Formula & Case & Theory & Remark & Result \\
\hline
silicon replacing aluminum paired with carbon replacing nitrogen at the 180-degree domain wall on (10$\bar{1}$0) in wurtzite AlN & IDB* (zigzag) domain wall, total defect charge q = 0, defect at x, y, z = (0.333, 0.667, 0) and (-0.333, 0.333, 0) in the non-polar parent phase cell, one per 93 Å² of wall area, no bowing or kinks during wall motion & HSE06 on r²SCAN+rVV10 geometries & not checked against measurements & maximum cumulative energy rise as the domain wall passes the defect, easier direction 3.420 eV; overall energy barrier for the domain wall to pass the defect, harder direction 3.478 eV; activation energy for motion of an equal area of pristine domain wall 3.071 eV \\
Sc_Al–Sc_Al pair at the 180° (11$\bar{2}$0) domain wall in wurtzite AlN & armchair inversion domain boundary, charge state 0, defect pair at (0.333, 0.667, 0) and (-0.333, 0.333, -0.5) in the nonpolar parent cell, wall area 107 Å² per pair, wall kept planar during motion & r²SCAN+rVV10 & not checked against measurements & maximum cumulative energy rise as the domain wall passes the defect, easier direction 2.152 eV; overall energy barrier for the domain wall to pass the defect, harder direction 2.171 eV; activation energy for motion of an equal area of pristine domain wall 2.042 eV \\
a vacancy of O at the 180° domain wall on (100) in polar orthorhombic (Pca21) HfO2 & with the tetragonal pattern reversed and the polar layers in register, charge 0, defect at (0.25, 0.75, 0.25) of the non-polar parent's cell, 3-fold O site, one defect per 51 Å² of wall, wall moving with oxygen crossing the cation plane & r²SCAN on r²SCAN+rVV10 geometries & not checked against measurements; the wall slides freely from some places & maximum cumulative energy rise as the domain wall passes the defect, easier direction 0.428 eV; overall energy barrier for the domain wall to pass the defect, harder direction 0.453 eV \\
Sc dopant on the Zr site at the 180° (010) domain wall in orthorhombic Pca2_1 ZrO$_2$ & tetragonal order retained and polar layers in registry across the DW, defect charge -1, site (0, 0, 0) of the nonpolar reference cell, 1 defect/54 Å² of DW, DW propagation by intra-tetrahedral O displacement & PBEsol on r²SCAN+rVV10 geometries & not checked against measurements; the wall slides freely from some places; uncorrected for its images' field, which can attract the wall & maximum cumulative energy rise as the domain wall passes the defect, easier direction 0.270 eV; overall energy barrier for the domain wall to pass the defect, harder direction 0.270 eV \\
V_O at the 180° (010) domain wall in orthorhombic Pca2_1 Hf$_{0.5}$Zr$_{0.5}$O$_2$ & with the tetragonal pattern kept and the polar layers in register, cations ordered in planes that alternate along c, at +1% biaxial strain across the polar axis, charge +2, defect at (0.25, 0.75, 0.25) of the non-polar parent's cell, 3-fold O site, one defect per 53 Å² of wall, wall moving with oxygen staying in its cation tetrahedron & LDA on r²SCAN+rVV10 geometries & not checked against measurements; the periodic cell distorts the wall's potential step; the wall slides freely from some places; uncorrected for its images' field, which can attract the wall & maximum cumulative energy rise as the domain wall passes the defect, easier direction 0.695 eV; overall energy barrier for the domain wall to pass the defect, harder direction 0.700 eV \\
yttrium replacing hafnium paired with a vacancy of oxygen at the 180-degree domain wall on (100) in polar orthorhombic (Pca21) HfO$_2$ & defect complex of charge +1 at (0.5, 0, 0.5) and (0.25, -0.25, 0.75) in the paraelectric parent cell, 3-coordinated O site, one per 51 Å² of wall, tetragonal pattern unreversed, polar layers unshifted, oxygen staying within its cation tetrahedron as the wall advances & r²SCAN on r²SCAN+rVV10 geometries & not checked against measurements; the wall slides freely from some places; the fixed cell favours places midway through a step; depends on the cell's width; a well on the path isn't counted; uncorrected for its images' field, which can attract the wall & maximum cumulative energy rise as the domain wall passes the defect, easier direction 0.833 eV; overall energy barrier for the domain wall to pass the defect, harder direction 0.954 eV \\
La dopant on the Zr site at the 180° (100) domain wall in orthorhombic Pca2_1 ZrO$_2$ & tetragonal order retained and polar layers in registry across the DW, defect charge -1, site (0, 0, 0) of the nonpolar reference cell, 1 defect/51 Å² of DW, DW propagation by intra-tetrahedral O displacement & HSE06 on r²SCAN+rVV10 geometries & not checked against measurements; the wall slides freely from some places; the fixed cell favours places midway through a step; depends on the cell's width; uncorrected for its images' field, which can attract the wall & maximum cumulative energy rise as the domain wall passes the defect, easier direction 0.365 eV; overall energy barrier for the domain wall to pass the defect, harder direction 0.370 eV \\
aluminum replacing hafnium paired with a vacancy of oxygen at the 180-degree domain wall on (010) in polar orthorhombic (Pca21) Hf$_{0.5}$Zr$_{0.5}$O$_2$ & wall retaining the tetragonal pattern and polar-layer alignment and moving with O kept inside its cation tetrahedron, layer-by-layer cation order along [001], q = +1, defect at reduced coordinates (0, 0, 0) and (0.25, -0.25, -0.25) of the nonpolar parent structure, 3-fold oxygen site, 53 Å² of wall per defect & r²SCAN+rVV10 & not checked against measurements; the wall slides freely from some places; uncorrected for its images' field, which can attract the wall & maximum cumulative energy rise as the domain wall passes the defect, easier direction 0.419 eV; overall energy barrier for the domain wall to pass the defect, harder direction 0.559 eV \\
Sc_Ga–Sc_Ga pair at the 180° (21$\bar{3}$0) domain wall in wurtzite GaN & kinked IDB*, kink spacing 2½ cells, migrating by kink motion, charge state 0, defect at fractional coordinates (0.333, 0.667, 0) and (-0.667, -0.333, 0) of the nonpolar parent cell, one defect per 87 Å² of wall & LDA on r²SCAN+rVV10 geometries & not checked against measurements & maximum cumulative energy rise as the domain wall passes the defect, easier direction 1.281 eV; overall energy barrier for the domain wall to pass the defect, harder direction 1.281 eV; activation energy for motion of an equal area of pristine domain wall 1.146 eV \\
Si dopant on the Zr site at the 180° (010) domain wall in orthorhombic Pca2_1 ZrO$_2$ & tetragonal order retained and polar layers in registry across the DW, defect charge 0, site (0, 0, 0) of the nonpolar reference cell, 1 defect/54 Å² of DW, DW propagation by intra-tetrahedral O displacement & PBEsol on r²SCAN+rVV10 geometries & not checked against measurements; the defect partly reverses its neighbours; the wall slides freely from some places & maximum cumulative energy rise as the domain wall passes the defect, easier direction 0.928 eV; overall energy barrier for the domain wall to pass the defect, harder direction 0.928 eV \\
La in place of Hf at the 180° domain wall on (100) in polar orthorhombic (Pca21) Hf0.5Zr0.5O2 & with the tetragonal pattern reversed and the polar layers in register, cations ordered in planes that alternate along c, charge -1, defect at (0, 0, 0) of the non-polar parent's cell, one defect per 51 Å² of wall, wall moving with oxygen crossing the cation plane & r²SCAN on r²SCAN+rVV10 geometries & not checked against measurements; the wall slides freely from some places; uncorrected for its images' field, which can attract the wall & maximum cumulative energy rise as the domain wall passes the defect, easier direction 0.483 eV; overall energy barrier for the domain wall to pass the defect, harder direction 0.551 eV \\
aluminum replacing hafnium paired with a vacancy of oxygen at the 180-degree domain wall on (100) in polar orthorhombic (Pca21) HfO$_2$ & with the tetragonal pattern reversed and the polar layers in register, charge +1, defect at (0, 0, 0) and (-0.25, -0.25, 0.25) of the non-polar parent's cell, 3-fold O site, one defect per 51 Å² of wall, wall moving with oxygen crossing the cation plane & LDA on r²SCAN+rVV10 geometries & not checked against measurements; the wall slides freely from some places; a well on the path isn't counted; uncorrected for its images' field, which can attract the wall & maximum cumulative energy rise as the domain wall passes the defect, easier direction 0.978 eV; overall energy barrier for the domain wall to pass the defect, harder direction 1.079 eV \\
Y in place of Zr paired with a vacancy of O at the 180° domain wall on (100) in polar orthorhombic (Pca21) ZrO2 & with the tetragonal pattern kept and the polar layers in register, charge +1, defect at (0, 0, 0) and (0.25, -0.25, 0.25) of the non-polar parent's cell, 3-fold O site, one defect per 51 Å² of wall, wall moving with oxygen staying in its cation tetrahedron & PBEsol on r²SCAN+rVV10 geometries & not checked against measurements; the defect changes its form as the wall passes; a layer can be half reversed, so the wall's places are only nominal; the wall slides freely from some places; the fixed cell favours places midway through a step; depends on the cell's width; uncorrected for its images' field, which can attract the wall & maximum cumulative energy rise as the domain wall passes the defect, easier direction 0.625 eV; overall energy barrier for the domain wall to pass the defect, harder direction 0.717 eV \\
(B_Al + Sc_Al) pair at the 180° (11$\bar{2}$0) DW in wz-AlN & armchair inversion domain boundary, charge state 0, defect pair at (0.333, 0.667, 0) and (-0.667, -0.333, 0) in the nonpolar parent cell, wall area 107 Å² per pair, wall kept planar during motion & PBEsol on r²SCAN+rVV10 geometries & not checked against measurements & maximum cumulative energy rise as the domain wall passes the defect, easier direction 2.106 eV; overall energy barrier for the domain wall to pass the defect, harder direction 2.106 eV; activation energy for motion of an equal area of pristine domain wall 1.873 eV \\
V_O at the 180° (100) domain wall in orthorhombic Pca2_1 ZrO$_2$ & with the tetragonal pattern reversed and the polar layers in register, charge +2, defect at (0.25, 0.25, 0.25) of the non-polar parent's cell, 4-fold O site, one defect per 51 Å² of wall, wall moving with oxygen crossing the cation plane & LDA on r²SCAN+rVV10 geometries & not checked against measurements; the wall slides freely from some places; uncorrected for its images' field, which can attract the wall & maximum cumulative energy rise as the domain wall passes the defect, easier direction 0.374 eV; overall energy barrier for the domain wall to pass the defect, harder direction 0.380 eV \\
defect associate of a vacant Ga site and O replacing N at the 180° (10$\bar{1}$0) domain boundary in wurtzite-type GaN & IDB* (zigzag) domain wall, total defect charge q = -2, defect at x, y, z = (0.333, 0.667, 0) and (-0.333, 0.333, 0) in the non-polar parent phase cell, one per 99 Å² of wall area, no bowing or kinks during wall motion & HSE06 on r²SCAN+rVV10 geometries & not checked against measurements; uncorrected for its images' field, which can attract the wall & maximum cumulative energy rise as the domain wall passes the defect, easier direction 4.129 eV; overall energy barrier for the domain wall to pass the defect, harder direction 4.224 eV \\
N in place of O at the 180° domain wall on (010) in polar orthorhombic (Pca21) Hf0.5Zr0.5O2 & with the tetragonal pattern kept and the polar layers in register, cations ordered in planes that alternate along c, charge -1, defect at (0.25, 0.75, 0.25) of the non-polar parent's cell, 3-fold O site, one defect per 53 Å² of wall, wall moving with oxygen staying in its cation tetrahedron & r²SCAN on r²SCAN+rVV10 geometries & not checked against measurements; the wall slides freely from some places; uncorrected for its images' field, which can attract the wall & maximum cumulative energy rise as the domain wall passes the defect, easier direction 0.357 eV; overall energy barrier for the domain wall to pass the defect, harder direction 0.384 eV \\
yttrium replacing aluminum paired with oxygen replacing nitrogen at the 180-degree domain wall on (11$\bar{2}$0) in wurtzite AlN & armchair inversion domain boundary, charge state +1, defect pair at (0.333, 0.667, 0) and (-0.333, 0.333, 0) in the nonpolar parent cell, wall area 107 Å² per pair, wall kept planar during motion & r²SCAN on r²SCAN+rVV10 geometries & not checked against measurements; uncorrected for its images' field, which can attract the wall & maximum cumulative energy rise as the domain wall passes the defect, easier direction 2.151 eV; overall energy barrier for the domain wall to pass the defect, harder direction 2.193 eV \\
defect associate of a vacant Al site and O replacing N at the 180° (11$\bar{2}$0) domain boundary in wurtzite-type AlN & armchair inversion domain boundary, charge state -2, defect pair at (0.333, 0.667, 0) and (-0.333, 0.333, 0) in the nonpolar parent cell, wall area 107 Å² per pair, wall kept planar during motion & PBEsol on r²SCAN+rVV10 geometries & not checked against measurements; uncorrected for its images' field, which can attract the wall & maximum cumulative energy rise as the domain wall passes the defect, easier direction 2.299 eV; overall energy barrier for the domain wall to pass the defect, harder direction 2.367 eV \\
Ce dopant on the Hf site at the 180° (010) domain wall in orthorhombic Pca2_1 HfO$_2$ & tetragonal order retained and polar layers in registry across the DW, defect charge 0, site (0, 0, 0) of the nonpolar reference cell, 1 defect/53 Å² of DW, DW propagation by intra-tetrahedral O displacement & LDA on r²SCAN+rVV10 geometries & not checked against measurements & maximum cumulative energy rise as the domain wall passes the defect, easier direction 0.483 eV; overall energy barrier for the domain wall to pass the defect, harder direction 0.510 eV; activation energy for motion of an equal area of pristine domain wall 0.191 eV \\
Si dopant on the Hf site at the 180° (110) domain wall in orthorhombic Pca2_1 HfO$_2$ & with the tetragonal pattern reversed and the polar layers in register, charge 0, defect at (0, 0, 0) of the non-polar parent's cell, one defect per 73 Å² of wall, wall moving with oxygen crossing the cation plane & PBEsol on r²SCAN+rVV10 geometries & not checked against measurements; depends on the cell's width & maximum cumulative energy rise as the domain wall passes the defect, easier direction 0.753 eV; overall energy barrier for the domain wall to pass the defect, harder direction 0.925 eV; activation energy for motion of an equal area of pristine domain wall 0.276 eV \\
Si substituting for Hf at a (011)-oriented head-to-tail 90° domain wall in ferroelectric orthorhombic Hf$_{0.5}$Zr$_{0.5}$O$_2$ (Pca21) & a twin that exchanges b and c, by the operation (a,c,b), cations ordered in planes that alternate along a, charge 0, defect at (0, 0, 0) of the non-polar parent's cell, one defect per 75 Å² of wall, wall moving with oxygen staying in its cation tetrahedron & r²SCAN+rVV10 & not checked against measurements; the wall slides freely from some places; only estimated from the clean wall's barrier & maximum cumulative energy rise as the domain wall passes the defect, easier direction 0.633 eV; overall energy barrier for the domain wall to pass the defect, harder direction 0.633 eV \\
N substituting for O at a (011)-oriented head-to-tail 90° domain wall in ferroelectric orthorhombic HfO$_2$ (Pca21) & a twin that exchanges b and c, by the operation (a,c,b), charge -1, defect at (0.25, 0.75, 0.75) of the non-polar parent's cell, 3-fold O site, one defect per 74 Å² of wall, wall moving with oxygen staying in its cation tetrahedron & HSE06 on r²SCAN+rVV10 geometries & not checked against measurements; the periodic cell distorts the wall's potential step; the wall slides freely from some places; uncorrected for its images' field, which can attract the wall & maximum cumulative energy rise as the domain wall passes the defect, easier direction 0.205 eV; overall energy barrier for the domain wall to pass the defect, harder direction 0.241 eV \\
Al dopant on the Zr site at the 180° (100) domain wall in orthorhombic Pca2_1 ZrO$_2$ & with the tetragonal pattern reversed and the polar layers in register, charge -1, defect at (0, 0, 0) of the non-polar parent's cell, one defect per 51 Å² of wall, wall moving with oxygen crossing the cation plane & PBEsol on r²SCAN+rVV10 geometries & not checked against measurements; the wall slides freely from some places; uncorrected for its images' field, which can attract the wall & maximum cumulative energy rise as the domain wall passes the defect, easier direction 0.320 eV; overall energy barrier for the domain wall to pass the defect, harder direction 0.498 eV \\
scandium replacing aluminum paired with oxygen replacing nitrogen at the 180-degree domain wall on (11$\bar{2}$0) in wurtzite AlN & armchair inversion domain boundary, charge state +1, defect pair at (0.333, 0.667, 0) and (-0.333, 0.333, 0) in the nonpolar parent cell, wall area 107 Å² per pair, wall kept planar during motion & HSE06 on r²SCAN+rVV10 geometries & not checked against measurements; uncorrected for its images' field, which can attract the wall & maximum cumulative energy rise as the domain wall passes the defect, easier direction 2.174 eV; overall energy barrier for the domain wall to pass the defect, harder direction 2.210 eV \\
Zr-doped tetragonal PbTiO$_3$ (Zr on the Ti site at a head-to-tail 90° (101) domain wall) & charge state 0, defect at fractional coordinates (0.5, 0.5, 0.5) of the nonpolar parent cell, one defect per 89 Å² of domain wall & PBEsol on r²SCAN+rVV10 geometries & not checked against measurements; a lower bound & maximum cumulative energy rise as the domain wall passes the defect, easier direction 0.161 eV; overall energy barrier for the domain wall to pass the defect, harder direction 0.163 eV; activation energy for motion of an equal area of pristine domain wall 0.047 eV \\
B in place of Ga paired with Sc in place of Ga at the 180° domain wall on (10-10) in wurtzite GaN & the zigzag inversion boundary IDB*, charge 0, defect at (0.333, 0.667, 0) and (-0.667, -0.333, 0) of the non-polar parent's cell, one defect per 99 Å² of wall, wall moving held flat & r²SCAN+rVV10 & not checked against measurements & maximum cumulative energy rise as the domain wall passes the defect, easier direction 3.697 eV; overall energy barrier for the domain wall to pass the defect, harder direction 3.697 eV; activation energy for motion of an equal area of pristine domain wall 3.439 eV \\
Ta in place of Hf paired with N in place of O at the 180° domain wall on (010) in polar orthorhombic (Pca21) Hf0.5Zr0.5O2 & wall retaining the tetragonal pattern and polar-layer alignment and moving with O kept inside its cation tetrahedron, layer-by-layer cation order along [001], q = 0, defect at reduced coordinates (0, 0, 0) and (0.25, -0.25, 0.25) of the nonpolar parent structure, 3-fold oxygen site, 53 Å² of wall per defect & r²SCAN on r²SCAN+rVV10 geometries & not checked against measurements; the wall slides freely from some places & maximum cumulative energy rise as the domain wall passes the defect, easier direction 0.287 eV; overall energy barrier for the domain wall to pass the defect, harder direction 0.685 eV \\
Ca in place of Pb at the head-to-tail 90° domain wall on (101) in tetragonal PbTiO3 & charge 0, defect at (0, 0, 0) of the non-polar parent's cell, one defect per 89 Å² of wall & PBEsol on r²SCAN+rVV10 geometries & not checked against measurements; a lower bound & maximum cumulative energy rise as the domain wall passes the defect, easier direction 0.155 eV; overall energy barrier for the domain wall to pass the defect, harder direction 0.158 eV; activation energy for motion of an equal area of pristine domain wall 0.047 eV \\
Mg in place of Ti paired with a vacancy of O at the head-to-tail 90° domain wall on (101) in tetragonal PbTiO3 & charge 0, defect at (0.5, 0.5, 0.5) and (0.5, 0.5, 0) of the non-polar parent's cell, one defect per 89 Å² of wall & r²SCAN+rVV10 & not checked against measurements; a lower bound & maximum cumulative energy rise as the domain wall passes the defect, easier direction 0.368 eV; overall energy barrier for the domain wall to pass the defect, harder direction 0.478 eV; activation energy for motion of an equal area of pristine domain wall 0.043 eV \\
(Mg_Al + Hf_Al) pair at the 180° (10$\bar{1}$0) DW in wz-AlN & IDB* (zigzag) domain wall, total defect charge q = 0, defect at x, y, z = (0.333, 0.667, 0) and (-0.333, 0.333, -0.5) in the non-polar parent phase cell, one per 93 Å² of wall area, no bowing or kinks during wall motion & r²SCAN on r²SCAN+rVV10 geometries & not checked against measurements & maximum cumulative energy rise as the domain wall passes the defect, easier direction 3.158 eV; overall energy barrier for the domain wall to pass the defect, harder direction 3.248 eV; activation energy for motion of an equal area of pristine domain wall 3.110 eV \\
Mg in place of Ga paired with O in place of N at the 180° domain wall on (21-30) in wurtzite GaN & an IDB* with a kink every 2½ cells, whose step moves those kinks, charge 0, defect at (0.333, 0.667, 0) and (-0.333, 0.333, 0) of the non-polar parent's cell, one defect per 87 Å² of wall & r²SCAN on r²SCAN+rVV10 geometries & not checked against measurements & maximum cumulative energy rise as the domain wall passes the defect, easier direction 1.403 eV; overall energy barrier for the domain wall to pass the defect, harder direction 1.435 eV; activation energy for motion of an equal area of pristine domain wall 1.135 eV \\